[one-shot HSE06 on r²SCAN+rVV10 orbitals and geometries] a free-standing (001) film of 6 cation layers cut from polar orthorhombic (Pca21) ZrO2, polar axis c, 1×2 cell, with 2 × (OH⁻ added on the positive face and H⁺ added on the negative face), doped with 1 La for Zr and 1 F for O per 53 Å² cell, dopants in the middle layers (remark: not checked against measurements; sensitive to the arrangement of H; the k-mesh can miss a band edge): ionization energy at the positive polar face = 7.58 eV, IP (P⁻ surface) = 7.70 eV, electron affinity of the positive polar surface = 2.39 eV, EA (negative polar face) = 2.51 eV, calculated Eg (counting any surface states) = 5.2 eV
[r2SCAN] monoclinic HfO2 (space group P21/c), Ca on Hf's site next to Ti on Hf's site, charge -2, atom: O with 1 Ti at 1.78 Å, 1 Hf at 2.13 Å and 1 Ca at 2.28 Å, 1.8 Å from the defect: ground-state partial charge on oxygen from Bader analysis = -1.17 e, O Bader charge variation ΔQ with respect to the perfect lattice = 0.12 e
[DD-PBE0 on HSE06 geometries] α-alumina, Ge-Y pair (Ge_Al–Y_Al), charge 0, spin 1/2, about C3 symmetry, nucleus: Y with 6 O at 2.07 to 2.27 Å, part of the defect, 2.98 Å from the atom with the most spin (remark: this charge is never the stable one): site spin magnetisation (Voronoi-cell integration) = -0.002 electrons
[DD-PBE0 on HSE06 geometries] aluminum nitride (AlN), Li-Sc pair (Li_Al–Sc_Al), charge +1, spin 3/2, about Cs symmetry, nucleus: Sc with 4 N at 2.03 to 2.08 Å, part of the defect, 3.02 Å from the atom with the most spin: site spin magnetisation (Voronoi-cell integration) = -0.001 electrons
[RPBE//rev-vdW-DF2] reaction Mo(C6H6)(CO)3* + O* → Mo(CO)3* + cyclo[CH(O)CHCHCHCHCH]* on Mo(110) precovered with 9.1 O per nm², slab area 1.75 × 10⁻¹⁴ cm² per cell (remark: the path's real top is probably higher; only an estimate, as no saddle converged; the clean surface's cell may differ in width; the clean surface's value is doubtful): change in transition-state energy from the clean surface, with both energies relative to the gas = 2.33 eV
[RPBE] migration of interstitial H along the Σ5 (210) symmetric tilt grain boundary about [001] in CsCl-structured RuAl (remark: not checked against measurements): ΔE_seg (reference: same defect in bulk RuAl, negative = segregation favored) = -0.40 eV
[ωB97X-D3(BJ)] the product complex of the gas-phase ligand exchange ReCl5 + AlH(CH3)2 → ReHCl4 + Al(CH3)2Cl, triplet: Al–Cl distance (bond formed in the reaction) = 2.31 Å, Al-Cl Mayer bond order (bond formed by the reaction) = 0.61
[transition-state theory on PBEsol] single Bi atom adsorbed at the B step edge (triangular microfacet) of Rh(111) (remark: the same calculation in r2SCAN+rVV10 missed its lab check on barriers): edge-diffusion jump rate per path along the base of the step at 25 °C = 170 s⁻¹, edge-diffusion jump rate per path along the base of the step at 100 °C = 17000 s⁻¹, edge-diffusion jump rate per path along the base of the step at 250 °C = 3e+06 s⁻¹, edge-diffusion jump rate per path along the base of the step at 400 °C = 5.3e+07 s⁻¹